Simulation summary

Calculations on tetragonal Zr3SrPb2O9 in P4/mmm, No. 123 with PBEsol (remark: doubtful: it includes the strain energy of another functional's geometry) yield a heat of formation of -2.78 eV atom⁻¹. Calculations on cubic NiFe5O8 in F-43m, No. 216 with PBE yield a heat of formation of -1.16 eV atom⁻¹. With PBE, we obtain for trigonal VZr3Hf2N6 in P3m1, No. 156 a heat of formation of -1.52 eV atom⁻¹. With r²SCAN, we obtain for monoclinic TiHfN2 in C2/m, No. 12 a heat of formation of -1.98 eV atom⁻¹. Calculations on trigonal TiSi3C4 in P3m1, No. 156 with PBE (remark: doubtful: it includes the strain energy of another functional's geometry) yield a heat of formation of -0.20 eV atom⁻¹. Calculations on TiWCO in R3m with RPBE yield a heat of formation of -0.99 eV atom⁻¹. With LDA, we obtain for hexagonal MoB2 (molybdenum diboride) in P63/mmc, No. 194 (remark: doubtful: it includes the strain energy of another functional's geometry) a heat of formation of -0.50 eV atom⁻¹. In experiments on MoB2 (hexagonal, P6/mmm), the formation enthalpy is -96.3 kJ/mol, or -0.333 eV/atom (298 K). Calculations on orthorhombic SnSi3Ge4 in Amm2, No. 38 with PBE yield a heat of formation of 0.07 eV atom⁻¹. Calculations on trigonal LiRbSO in P3m1, No. 156 with SevenNet-0 (machine-learned potential) yield a heat of formation of -0.94 eV atom⁻¹. With PBEsol, we obtain for trigonal Ga2Au in P-3m1, No. 164 a heat of formation of -0.13 eV atom⁻¹. Calculations on monoclinic Sn6SSe5 in C2/m, No. 12 with PW91 yield a heat of formation of -0.50 eV atom⁻¹. Calculations on orthorhombic PdSe2 (palladium diselenide) in Pbca, No. 61 with rev-vdW-DF2 yield a heat of formation of -0.27 eV atom⁻¹.